Simulation summary

When Ag2 Al3 Y1 [No. 191] is calculated with DFT (r2SCAN), the reflectance trough wavelength is 400 nm and the reflectance R(λ_dip) is 55 %.

When Mn1 Ni1 Zn2 [No. 139] is calculated with DFT (r2SCAN), the reflectance trough wavelength is 490 nm and the reflectance R(λ_dip) is 50 %.

When C2 Ga1 Nb4 Zn1 [No. 187] is calculated with DFT (r2SCAN), the reflectance trough wavelength is 600 nm and the reflectance R(λ_dip) is 45 %.

When ordered PdGe0.5Si0.5 [No. 26] is calculated with DFT (r2SCAN), the reflectance trough wavelength is 750 nm and the reflectance R(λ_dip) is 50 %.

We ran DFT (r2SCAN) on Ca2Al [Pnma] and found that its reflectance trough wavelength is 620 nm and its reflectance R(λ_dip) is 56 %.

When Al4 Ir3 Pt1 Y2 [No. 115] is calculated with DFT (r2SCAN), the reflectance trough wavelength is 550 nm and the reflectance R(λ_dip) is 50 %.

When Cu3 Ni2 Sr1 [No. 191] is calculated with DFT (r2SCAN), the reflectance trough wavelength is 560 nm and the reflectance R(λ_dip) is 48 %.

When Ag8 Bi1 Zn4 [No. 139] is calculated with DFT (r2SCAN), the reflectance trough wavelength is 690 nm and the reflectance R(λ_dip) is 62 %.

When Ga4 Ta2 Zr1 [No. 139] is calculated with DFT (r2SCAN), the reflectance trough wavelength is 520 nm and the reflectance R(λ_dip) is 46 %.

We ran DFT (r2SCAN) on Ag1 Cu1 Zn4 [No. 123] and found that its reflectance trough wavelength is 650 nm and its reflectance R(λ_dip) is 63 %.

When Ge2 Ho2 Os1 [No. 12] is calculated with DFT (r2SCAN), the reflectance trough wavelength is 480 nm and the reflectance R(λ_dip) is 41 %.

We ran DFT (r2SCAN) on Mg4Ag5Ga2 [P2/m] and found that its reflectance trough wavelength is 720 nm and its reflectance R(λ_dip) is 74 %.

When CaNiGa3Ge [I4mm] is calculated with DFT (r2SCAN), the reflectance trough wavelength is 670 nm and the reflectance R(λ_dip) is 58 %.

We ran DFT (r2SCAN) on Sc1 Ti1 Zn2 [No. 225] and found that its reflectance trough wavelength is 550 nm and its reflectance R(λ_dip) is 42 %.

When In1 Pt1 Y1 [No. 189] is calculated with DFT (r2SCAN), the reflectance trough wavelength is 410 nm and the reflectance R(λ_dip) is 42 %.

When Ba3Ta2S7 [I4/mmm] is calculated with r²SCAN+rVV10, the reflectance trough wavelength is 700 nm and the reflectance R(λ_dip) is 9 %.

We ran r²SCAN+rVV10 on La6AsP5 [C2/m] and found that its reflectance trough wavelength is 480 nm and its reflectance R(λ_dip) is 29 %.

When Al1 Co1 Ir1 V1 [No. 216] is calculated with DFT (r2SCAN), the reflectance trough wavelength is 400 nm and the reflectance R(λ_dip) is 56 %.

When In1 Mg4 Zn3 [No. 123] is calculated with DFT (r2SCAN), the reflectance trough wavelength is 570 nm and the reflectance R(λ_dip) is 71 %.

When Au4 Ba3 Ga2 Mg2 [No. 164] is calculated with DFT (r2SCAN), the reflectance trough wavelength is 690 nm and the reflectance R(λ_dip) is 61 %.

When Ru1 Tm3 [No. 62] is calculated with DFT (r2SCAN), the reflectance trough wavelength is 740 nm and the reflectance R(λ_dip) is 51 %.

When Al4 Ir1 Pd1 Sr2 [No. 38] is calculated with DFT (r2SCAN), the reflectance trough wavelength is 440 nm and the reflectance R(λ_dip) is 35 %.

We ran DFT (r2SCAN) on Co2SnP [Pmmn] and found that its reflectance trough wavelength is 440 nm and its reflectance R(λ_dip) is 41 %.

We ran DFT (r2SCAN) on C2 La1 Tc2 [No. 70] and found that its reflectance trough wavelength is 470 nm and its reflectance R(λ_dip) is 43 %.